HSE06-D3(BJ)//r²SCAN+rVV10 predicts that the reaction N-SiH2(NHtBu)* + H → N-SiH(NHtBu)* + H2 (hydrogen abstraction by a radical; following N-H* + SiH2(NHtBu)2 → N-SiH2(NHtBu)* + tBuNH2; the grafted Si is bonded to one NH of the surface) on β-Si3N4(0001) surface with 6.0 NH2/nm² and 6.0 NH/nm² (1.50 nm² supercell) (remark: not checked against measurements) has a reaction barrier with respect to the adsorbed initial state of 0.03 eV, a TS energy relative to isolated reactants of -0.02 eV, a reverse barrier height measured from the adsorbed product state of 0.59 eV and an overall kinetic barrier (largest E_later − E_earlier over all pairs of states, counting desorption) of 0.07 eV.

rev-vdW-DF2 gives the band of the antisymmetric C-H stretch of CH3 bonded to N (the higher in wavenumber of 2 such; 10 modes per cell) at the reacting site after the step Hf(NMe2)4 → Hf(NMe2)3* + NMe2* on pristine Al(111) (cell area 1.1 nm²) (remark: such values missed their lab check in r2SCAN+rVV10; the product may have lower forms) an intensity-weighted band centre (harmonic) of 2945 cm-1.

r²SCAN on r²SCAN+rVV10 geometries gives a surface Mo atom (bonded to O and 10 Mo, and to Cl of the adsorbate; 1.1 Å below the adsorbate-free surface's top heavy atom; one of 3 alike) beside intact adsorbed WCl5 on Mo(110), with half a layer of O in threefold hollows (2×1) (coverage 0.89 per nm²) (remark: partly dissociated, with a bond stretched by over 18%; at best metastable, as a reacted form is lower; may include a change of magnetic state) a q_Bader(Mo) with the core hole (hole charge included) of 0.02 e.

harmonic transition-state theory on optB88-vdW//rev-vdW-DF2 predicts that the bond scission of adsorbed CH3NH2 that gives CH2NH2* and H* on platinum (111) (remark: the same calculation in rev-vdW-DF2 missed its lab check on barriers) has a log₁₀ of the forward rate constant k_f (s⁻¹) at 200 °C of 1.2, a log₁₀ of the forward rate constant k_f (s⁻¹) at 300 °C of 3.1, a log₁₀ of the forward rate constant k_f (s⁻¹) at 400 °C of 4.4, a log10 k_b (s⁻¹ per site, unit coverages) at 300 °C of 3.1 and a log₁₀ of the surface reaction probability per collision from the gas phase at 300 °C of -1.9.

r²SCAN on HSE06 geometries predicts that the (B_Si + F_C) complex in 4H-SiC (4H, charge state +1, S = 1/2, hexagonal Si and quasi-cubic C sites, approximately C1 symmetry) (remark: this charge is never the stable one) has a summed spin population Σρ(B) of 0.05 electrons, a summed spin population Σρ(C) of 0.17 electrons, a summed spin population Σρ(F) of 0.10 electrons and a summed spin population Σρ(Si) of 0.67 electrons.

r²SCAN+rVV10 predicts that the 8-cation-layer unsupported (100) slab of anatase TiO2 (space group I41/amd) (2×1 periodicity, each surface with 2 × (3 O swapped for 2 N) per 72 Å² cell) (remark: not checked against measurements) has an average surface M–N_3c bond length of 1.91 Å, an average Bader charge of 3-fold coordinated surface N of -1.43 e, an average surface M–O_2c bond length of 1.89 Å and an average Bader charge of 2-fold coordinated surface O of -1.16 e.

rev-vdW-DF2 gives OOH on Cl-precovered Ru(0001) (5.9 Cl/nm²) (surface cell area 1.02 nm²) (remark: this method missed its lab check on clean surfaces; an adsorbed state may be short-lived) a ΔE_form (ref. H2O(g) and H2(g)) of 3.15 eV.

r²SCAN+rVV10 predicts that one Ar atom in amorphous phase of TiSi2O6 (static, min.-energy site, 1 cell, d(center–nearest atom) = 2.72 Å in pristine glass, min. contact d(Ar···O) = 2.95 Å) (remark: a learned potential made the glass; bonds of the glass change; counted from a lower form of the glass) has a harmonic wavenumber ν̃ of the highest-frequency guest mode in a rigid glass matrix of 160 cm-1, a 2nd highest guest harmonic frequency in the frozen-host approximation of 100 cm-1 and a guest harm. vib. freq. (3rd highest, glass fixed) of 60 cm-1.